First-principles data

A thin (001)-oriented layer of HfTi₂VO₈ (ca. 10 Å thick, in the ordered crystal's own setting) was studied in DFT-PBEsol, where its net spin moment equals 0.08 μB/atom.
Within DFT-r2SCAN, Zn substituting for Au in Fr4AuBr3 (space group Cmmm) (1 in 4) is found to have a total magnetization of the cell of 1 Bohr magnetons and a largest local spin magnetic moment μ_spin of 0.352 Bohr magnetons.
tetragonal nickel(III) phosphate (space group I4₁md) was studied in DFT-HSE06, where its theoretical band gap E_g equals 2.03 eV.
Within TM, an atomically thin sheet of monoclinic TaSn₃S₂Se₆ (space group P2/m) (1 monolayer) is found to have a DOS within ~0.2 eV of E_F of 0.150 states/eV per atom.
Cu2RhI6 (space group R-3) was studied in v2-sregTM, where its DOS within ~0.4 eV of E_F equals 0.857 states/eV per atom.
The (110) surface of Ta4Ru3Al (space group P4/mmm) (6.3 Å film) was studied in r²SCAN+D3(BJ)-ATM, where its DOS within ~0.2 eV of E_F equals 0.620 states/eV per atom.
cubic Mg₃BeC₂ (space group Pn-3m) was studied in DFT-PBEsol (remark: doubtful: the cell and its end members may not have kept one structure), where its Mg₂C–Be₂C mixing energy (Fm-3m endmembers as reference) equals 243.4 meV/atom.
Within DFT-r2SCAN, a neutral vacant indium site (10-fold site) in orthorhombic Pd₁₁Au₄In₉ (space group Cmmm) (48-atom supercell) is found to have an average outward displacement of the defect's nearest neighbors of 0.004 Å and a max. displacement of host atoms of 1.556 Å.
Within DFT-PBEsol, a neutral vacant aluminum site (site 3 of 4) in trigonal ordered Ga₀.₅Al₀.₅P (space group P3m1) (relative to the pure elements, supercell of 48 atoms) (remark: doubtful) is found to have a formation energy E_f of 4.93 eV.
Within DFT-HSE06, a neutral vacant bismuth site in triclinic Ba₅Bi₂P (space group P-1) (32-atom supercell) is found to have a DOS within ~0.4 eV of E_F of 0.533 states/eV per atom.
Within WC, a (11-20) slab of rhombohedral MgSc₂Pd₄Sn (space group R-3m) (thickness t = 6.8 Å) is found to have an E_vac − E_F of 3.80 eV.
Within DFT-HSE06, the (110) surface of CrMnRuSb (space group F-43m) (4.3 Å film) is found to have a DOS within ~0.2 eV of E_F of 0.215 states/eV per atom, a spin polarisation near the Fermi level of 55.80 % and a largest local spin magnetic moment μ_spin of 4.358 Bohr magnetons.
Within optB88-vdW, a neutral sulfur antisite on the tellurium site in orthorhombic MgCdSTe (space group Pmm2) (32-atom supercell) is found to have a theoretical widest gap in the density of states around E_F of 0.990 eV and a theoretical E_gap (HOMO-LUMO) of 0.990 eV.
Within DFT-PBEsol, a (001) slab of orthorhombic YZn₃ (space group Pnma) (thickness t = 9.9 Å) is found to have a DOS within ~0.2 eV of E_F of 0.685 states/eV per atom.
A hafnium substitutional on titanium in cubic Ti₆Al₂N (space group Fm-3m) (1/24 substitution) was studied in DFT-r2SCAN (remark: doubtful: the cells may differ in a second way, such as a distortion that only some of them made, so their differences needn't come from the stated change), where its substitution energy equals 0.21 eV.
Within DD-RSH-CAM, monoclinic Na₂MnGeO₄ (space group Pc) is found to have a theoretical widest gap in the density of states around E_F of 5.368 eV, a theoretical E_gap (HOMO-LUMO) of 5.368 eV and a largest local spin magnetic moment μ_spin of 4.377 Bohr magnetons.